Calculated properties

Q: What does DFT-HSE06 give for the (100) Cu2WO5 surface (space group C2/m, No. 12) (terminated by 2 O over Cu, from the bulk band edges)?
A: The E_vac − E_CBM is 3.89 eV.